Sr3MnGe2O9 (No. 164) was studied in r2SCAN meta-GGA, where its mass density equals 6.11 g cm⁻³, its energy above the convex hull of competing phases equals 68 meV/atom and its cohesion energy equals 5.29 eV/atom.

The (001) surface of VO(AsO4) (P4/n) (slab: large) was studied in the study of adsorption in HSE06 (starting from r²SCAN's structures), where its E_ad of H using HSE06 equals -0.76 eV.

Within the study of doping limits (r²SCAN, against HSE06's band edges), Ba4Ce2BiNbO12 (No. 148) is found to have a VBM-referenced Fermi energy at the hole-doping limit of 0.90 eV.

Within HSE06 hybrid DFT, MnGa3Nb11WO36 (P1) is found to have a calculated band gap E_g of 2.99 eV.

Within r²SCAN+rVV10, CdCoS2 (Pna21) is found to have a K_0 of 69 GPa.

Within r2SCAN meta-GGA, AgPH2 (No. 97) is found to have a cell volume per atom of 16.7 Å³/atom.

NaTi3C2O2 (No. 166) was studied in r2SCAN meta-GGA, where its K_0 equals 184 GPa.

Within r2SCAN meta-GGA, Ti7C6 (R-3) is found to have a magnetic moment of 0.00 Bohr magnetons per atom.

Mg3TeSe2 (No. 44) was studied in r²SCAN+rVV10, where its magnetic moment equals 0.00 Bohr magnetons per atom.

Within the study of a molecule's splitting in DFT (r²SCAN, on a path from the gas that only a learned potential relaxed), the (0001) Hf4TlGaPbN2 surface (No. 156) (remark: on the Hf side of (0001)) is found to have a H2 dissociation barrier starting from the gas-phase molecule at the r2SCAN level of 0 eV.

Al2WO6 (No. 60) was studied in r2SCAN meta-GGA, where its cell volume per atom equals 9.5 Å³/atom.

the (010) Ra3SnSi3Se surface (No. 9) was studied in r²SCAN+rVV10, where its E_surf equals 0.53 J/m2.

Sr16PdSn7O32 (No. 2) was studied in r²SCANh, where its heat of formation equals -2.56 eV/atom.

Within r2SCAN meta-GGA, the (2-10) Ti9O2N8 surface (No. 2) is found to have an E_surf of 1.52 J/m2.

Within r²SCAN+rVV10, Cs3SeS4 (No. 2) is found to have a shear modulus μ of 6 GPa and an E-modulus of 15 GPa.

Within r²SCAN+rVV10, Li2TlMgSbSe4 (No. 156) is found to have a heat of formation of -0.93 eV/atom.

Within r²SCAN+rVV10, CsSc13In12Hf5Se36 (No. 2) is found to have a cell volume per atom of 26.9 Å³/atom.

Mo3C2 (Cmcm) was studied in r2SCAN meta-GGA, where its mass density equals 9.15 g cm⁻³, its energy above the convex hull of competing phases equals 117 meV/atom, its cohesion energy equals 6.44 eV/atom and its DOS(E_F) equals 0.38 per eV per atom.

Li3YPt2In2 (R3m) was studied in DFT (PBEsol), where its K_0 equals 81 GPa.

Within HSE06 hybrid DFT, ZnSiN2 (No. 156) is found to have a magnetic moment of 0.00 Bohr magnetons per atom.

the (110) Sc15VRu8OsPt7 surface (No. 8) was studied in r2SCAN meta-GGA, where its E_surf equals 2.04 J/m2.

Within r2SCAN meta-GGA, Ta13Sn2C12 (P-3m1) is found to have a mass density of 13.25 g cm⁻³, a cohesion energy of 8.07 eV/atom and a DOS(E_F) of 0.282 per eV per atom.

HfSnO4 (No. 30) was studied in r²SCAN+rVV10, where its energy above the convex hull of competing phases equals 39 meV/atom.

RbYTi2O6 (No. 123) was studied in DFT (PBEsol), where its cell volume per atom equals 14.7 Å³/atom.

YIn2SbO7 (No. 63) was studied in r2SCAN meta-GGA, where its calculated band gap E_g equals 2.37 eV.

Within RPBE, the (10-10) RuZn3 surface (No. 194) is found to have an energy of hydrogen adsorption with the revised Perdew–Burke–Ernzerhof (RPBE) functional of -0.33 eV, an energy of sulfur adsorption with the revised Perdew–Burke–Ernzerhof (RPBE) functional of -0.85 eV and a RPBE adsorption energy difference E_ads(H) − E_ads(S) of 0.52 eV.

Within the study of a defect (r²SCAN, against HSE06's band edges), Zn on the Cu site in CuGaHfS4 (No. 91) is found to have a defect formation energy at mid-gap under the most favorable growth conditions of -0.31 eV.

Sb2Te2S (R-3m) was studied in the study of doping limits (r²SCAN+rVV10, against HSE06's band edges), where its upper limit of the Fermi level under n-type doping, measured down from the CBM equals 0.04 eV and its VBM-referenced Fermi energy at the hole-doping limit equals -0.37 eV.

Within band alignment in G0W0 (on r²SCAN's bands), the (010) Ga9Sb2IO20F4 surface (No. 12) is found to have an ionization energy (G0W0) of 9.71 eV and a G0W0 electron affinity of the most stable surface of 6.60 eV.

Within r2SCAN meta-GGA, the (110) face of K2(NO2)(NO3) (No. 26) is found to have an E_surf of 0.18 J/m2.

Within r²SCAN+rVV10, Ca2BiI (No. 166) is found to have a cell volume per atom of 35.1 Å³/atom.

Within the study of a defect (r²SCAN+rVV10, against HSE06's band edges), H at an interstitial site in Ge4TeSe3 (No. 31) is found to have a defect formation energy at mid-gap under the most favorable growth conditions of 1.55 eV.